Calculated properties

* polar orthorhombic HfO₂ (space group 29) with cation-site Y at 6.25% and compensating O vacancies on 1.56% of the O sublattice, (111) film at -2% biaxial strain, one quasi-random Hf30Y2O63 cell, uniform polarization reversal with oxygen crossing the cation planes, through Pbcm: r2SCAN+rVV10 average relative displacement of anions and cations on polarization reversal 0.677 Å, Z* of an anion averaged over its travel -2.03 e
* magnesium- and silicon-codoped wurtzite Al₀.₇₅Sc₀.₂₅N, with 2.08% and 2.08% of cation sites occupied, respectively, stress-free, one quasi-random Al34Sc12SiMgN48 cell, uniform polarization reversal through the layered hexagonal structure: r2SCAN+rVV10 average relative displacement of anions and cations on polarization reversal 1.099 Å, Z* of an anion averaged over its travel -3.00 e
* wurtzite ZnO with Be on 8.33% of the cation sites, (0001) film at +2% biaxial strain, one quasi-random Zn44Be4O48 cell, uniform polarization reversal through the layered hexagonal structure: r2SCAN+rVV10 average relative displacement of anions and cations on polarization reversal 1.104 Å, Z* of an anion averaged over its travel -2.05 e
* Ca/Ta co-substituted Pca2₁ Hf₀.₅Zr₀.₅O₂ (Ca on 6.25% of cation sites, Ta on 12.5% of cation sites), stress-free, one quasi-random Hf13Zr13Ta4Ca2O64 cell, uniform polarization reversal with oxygen crossing the cation planes, through Pbcm: r2SCAN+rVV10 average relative displacement of anions and cations on polarization reversal 0.698 Å, Z* of an anion averaged over its travel -2.04 e
* polar orthorhombic (Pca21) HfO2 with Ba on 6.25% of the cation sites and Nb on 12.5% of the cation sites, stress-free, one quasi-random Hf26Nb4Ba2O64 cell, uniform polarization reversal through the tetragonal structure: r2SCAN+rVV10 average relative displacement of anions and cations on polarization reversal 0.591 Å, Z* of an anion averaged over its travel -1.92 e
* Sr/Ta co-substituted Pca2₁ HfO₂ (Sr on 3.12% of cation sites, Ta on 6.25% of cation sites), stress-free, one quasi-random Hf29Ta2SrO64 cell, uniform polarization reversal with the polar and spacer layers swapping roles: r2SCAN+rVV10 average relative displacement of anions and cations on polarization reversal 0.574 Å, Z* of an anion averaged over its travel -1.95 e
* Y/Mo co-substituted Pca2₁ Hf₀.₅Zr₀.₅O₂ (Y on 12.5% of cation sites, Mo on 6.25% of cation sites), stress-free, one quasi-random Hf13Zr13Y4Mo2O64 cell, uniform polarization reversal with oxygen crossing the cation planes, through Pbcm: r2SCAN+rVV10 average relative displacement of anions and cations on polarization reversal 0.748 Å, Z* of an anion averaged over its travel -2.04 e
* wurtzite ZnO with Na on 4.17% of the cation sites and compensating vacancies on 2.08% of the O sites, stress-free, one quasi-random Zn46Na2O47 cell, uniform polarization reversal through the layered hexagonal structure: r2SCAN+rVV10 average relative displacement of anions and cations on polarization reversal 1.231 Å, Z* of an anion averaged over its travel -2.00 e